DFT results

According to r2SCAN+rVV10, the reaction Ta(NtBu)(NMe2)3 → Ta(NtBu)(NMe2)2* + NMe2* (Ta(NtBu)(NMe2)3 = (tert-butylimido)tris(dimethylamido)tantalum) at a full inhibitor layer of aniline (bound by aniline → C6H6N* + ½ H2; 2.7 per nm²) on clean W(110) (1.48 nm² supercell) (remark: the inhibitors move aside, over an unknown barrier) has a reacting Ta–N bond distance at the saddle point of 3.21 Å and a reacting N–W bond distance at the saddle point of 2.33 Å.